Computed values

## clean Si(001)-(2×1) surface, band of the Si-C stretch of CH3 bonded to Si (mixed with the wag of SiH2 bonded to C and Si; one mode per cell) at the reacting site after the step SiH3CH3(g) → SiH2CH3* + H* (at the two atoms of one dimer (bare Si and bare Si)), cell area 2.4 nm²
rev-vdW-DF2 results
remark: not checked against measurements; the product may have lower forms
infrared intensity (per cell, field normal to the surface): 16 km/mol

## amorphous SiO2 with a surface OH density of 4.1 nm⁻², band of the bend of OH bonded to Si (mixed with the Si-O stretch of OH bonded to Si; motion of the slab's own bonds; the higher in wavenumber of 2 such; 2 modes per cell) at the reacting site before the step O-H* + O-SiCl3* → (O)2SiCl2* + HCl (earlier: SiCl4 binds at O-H and loses Cl as HCl), cell area 1.5 nm²
r²SCAN+rVV10 results
remark: not checked against measurements; one small patch, and a learned potential made the glass
infrared intensity (per cell, field normal to the surface): 13 km/mol

## hydroxyl-terminated α-Al2O3(0001) (15.3 μ-OH/nm²), band of the skeletal bend at CH bonded to two C (mixed with the skeletal bend at C bonded to three C; one mode per cell) at the reacting site after the step O-H* + Hf(MeCp)2Me(OMe) → O-Hf(MeCp)2(OMe)* + CH4, cell area 1.4 nm²
DFT (PBEsol) results
remark: not checked against measurements; the product may have lower forms
infrared intensity (per cell, field normal to the surface): 1.6 km/mol

## β-Si3N4(0001) (NH2: 6.0 nm⁻², NH: 6.0 nm⁻²), band of the symmetric N-C stretch of CH3 bonded to N (mixed with the rock of CH3 bonded to N; 2 modes per cell) at the reacting site after the step N-H* + HfCp(NMe2)3 → N-Hf(C5H5)(NMe2)2* + HNMe2, cell area 1.5 nm²
r²SCAN+rVV10 results
remark: not checked against measurements; the product may have lower forms
infrared intensity (per cell, field normal to the surface): 10 km/mol

## Ge(110), with one H on each top Ge atom, band of the bend of GeH bonded to three Ge (24 modes per cell), 1.4 nm² cell
r²SCAN+rVV10 results
remark: not checked against measurements; this method's intensities are noisy on Si and Ge, and weak ones by twofold or more
infrared intensity (per cell, field normal to the surface): 4.4 km/mol

## hydroxylated m-HfO2(-111) with 2.3 terminal and 2.3 bridging OH groups per nm², band of the skeletal bend at Hf bonded to five O (mixed with the Hf-O stretch of O bonded to C and two Hf; the lower in wavenumber of 2 such; 2 modes per cell) at the reacting site after the step O-H* + Hf(OMe)4 → O-Hf(OMe)3* + MeOH, cell area 1.3 nm²
rev-vdW-DF2 results
remark: not checked against measurements; the product may have lower forms; less sure, as it couples to atoms that were held
infrared intensity (per cell, field normal to the surface): 15 km/mol

## hydrogen-terminated diamond (111) surface with one H on each surface C, band of the skeletal bend at Mo bonded to C, Cl and two O (mixed with the Mo-Cl stretch of Cl bonded to Mo; one mode per cell) at the reacting site after the step C-H* + MoO2Cl2 → C-MoO2Cl* + HCl, cell area 0.9 nm²
rev-vdW-DF2 results
remark: not checked against measurements; the product may have lower forms; less sure, as it couples to atoms that were held
infrared intensity (per cell, field normal to the surface): 3.5 km/mol

## AlN(10-10) surface with each top-layer Al capped by one NH2 and each top-layer N by one H, band of the N-H stretch of hydrogen-bonded NH bonded to three Al (one mode per cell) at the reacting site after the step N-H* + SiMe3(NMe2) → N-SiMe3* + HNMe2, cell area 0.9 nm²
rev-vdW-DF2 results
remark: not checked against measurements; the product may have lower forms
infrared intensity (per cell, field normal to the surface): 26 km/mol